Computed values

PET-OMAD-S (machine-learned potential) predicts that the neutral point defect Sn_W in Sn2W2S7Se (Cm) (36-site supercell, all Δμ = 0 relative to the elemental phases) has an energy of formation of 0.6 eV.
DFT-HSE06 predicts that the neutral point defect V_Si (site 3 of 8) in Si2CGe (Cm) (48-site supercell, all Δμ = 0 relative to the elemental phases) (remark: doubtful: it includes the strain energy of another functional's geometry) has an energy of formation of -1.4 eV.
DFT-PBEsol predicts that a neutral Au vacancy (site 5 of 5) in MgAu14Al (P4/mmm) (32-atom cell, from the pure elements) has an energy of formation of 0.7 eV.
SevenNet-0 (machine-learned potential) predicts that the neutral point defect Al_i in AlPd5Nb (P4/mmm) (28-site supercell, all Δμ = 0 relative to the elemental phases) has an energy of formation of -2.1 eV.
DFT-HSE06 predicts that a neutral Ni vacancy (site 3 of 3) in Fe4Pt3Ni5 (Pm) (24-atom cell, from the pure elements) (remark: doubtful: it includes the strain energy of another functional's geometry) has an energy of formation of 1.5 eV.
DFT-HSE06 gives the neutral point defect Al_Ag in AlCuAgTi (P4mm) (32-site supercell, all Δμ = 0 relative to the elemental phases) (remark: doubtful: it includes the strain energy of another functional's geometry) an energy of formation of -1.0 eV.
r²SCAN+rVV10+SOC gives the neutral point defect V_Se (next to 1 Mg, 3 Pb and 2 Sn) in SnPb2MgSe4 (P-1) (32-site supercell, all Δμ = 0 relative to the elemental phases) (remark: doubtful: it includes the strain energy of another functional's geometry) an energy of formation of 2.4 eV.
DFT-HSE06 gives a neutral In vacancy in Ca3InO (Pm-3m) (35-atom cell, from the pure elements) (remark: doubtful: it includes the strain energy of another functional's geometry) an energy of formation of 1.5 eV.
DFT-PBEsol gives a neutral La vacancy (next to 3 Al and 4 Si) in La2AlSi (Amm2) (48-atom cell, from the pure elements) an energy of formation of 3.1 eV.
optB88-vdW predicts that a neutral C vacancy (next to 1 Nb, 1 Ta and 4 Ti) in Ti2TaNbC4 (I4/mmm) (32-atom cell, from the pure elements) (remark: doubtful: it includes the strain energy of another functional's geometry) has an energy of formation of 0.8 eV.
DFT-PBEsol gives a neutral Sc vacancy (site 2 of 3) in ScAlN2 (P2/m) (32-atom cell, from the pure elements) (remark: doubtful) an energy of formation of 9.3 eV.
DFT-r2SCAN gives the neutral point defect Vac_V (next to 6 S) in V2W2S7Se (P3m1) (36-site supercell, all Δμ = 0 relative to the elemental phases) (remark: doubtful: it includes the strain energy of another functional's geometry) an energy of formation of 5.7 eV.
DFT-PBEsol gives the neutral point defect Ga_Ca in Ga7ZnCa2 (P-4m2) (30-site supercell, all Δμ = 0 relative to the elemental phases) an energy of formation of 2.5 eV.
DFT-PBEsol predicts that the neutral point defect V_Hf in AlIr2HfSr (I-4m2) (25-site supercell, all Δμ = 0 relative to the elemental phases) has an energy of formation of 3.4 eV.
DFT-HSE06 gives the neutral point defect V_Ca (next to 5 Al and 2 Si) in Al3Ca4Si (Pmm2) (32-site supercell, all Δμ = 0 relative to the elemental phases) (remark: doubtful: it includes the strain energy of another functional's geometry) an energy of formation of 2.5 eV.
DFT-PBEsol predicts that the neutral point defect N_i in TlPt5P (P4/mmm) (28-site supercell, all Δμ = 0 relative to the elemental phases) has an energy of formation of 2.7 eV.
DFT-HSE06 predicts that a neutral Ca vacancy in Ca2Pt4CuGe3 (P-4m2) (30-atom cell, from the pure elements) (remark: doubtful: it includes the strain energy of another functional's geometry) has an energy of formation of 3.5 eV.
DFT-r2SCAN gives a neutral N vacancy (next to 4 Hf and 2 Nb) in HfNbN2 (Pbcm) (32-atom cell, from the pure elements) (remark: doubtful) an energy of formation of 3.4 eV.
DFT-r2SCAN gives the neutral point defect V_Al (site 4 of 5) in Al5Ga2As7 (R3m) (42-site supercell, all Δμ = 0 relative to the elemental phases) an energy of formation of 4.6 eV.
MACE-MPA-0 (machine-learned potential) gives the neutral point defect B_i in AlPt6Sc (P4/mmm) (32-site supercell, all Δμ = 0 relative to the elemental phases) an energy of formation of -0.2 eV.
optB86b-vdW predicts that the neutral point defect O_i in In2MgSe4 (P-42m) (28-site supercell, all Δμ = 0 relative to the elemental phases) (remark: doubtful: it includes the strain energy of another functional's geometry) has an energy of formation of -0.9 eV.
SevenNet-l3i5 (machine-learned potential) predicts that the neutral point defect V_Al (10-fold site) in Al4Ag6Y (P-6m2) (33-site supercell, all Δμ = 0 relative to the elemental phases) has an energy of formation of 0.8 eV.
optB88-vdW gives the neutral point defect V_Te in SnCdSeTe (R3m) (28-site supercell, all Δμ = 0 relative to the elemental phases) (remark: doubtful: it includes the strain energy of another functional's geometry) an energy of formation of 1.4 eV.
SOGGA11 gives a neutral O vacancy in LuPO4 (I41/a) (24-atom cell, from the pure elements) (remark: doubtful: it includes the strain energy of another functional's geometry) an energy of formation of 4.0 eV.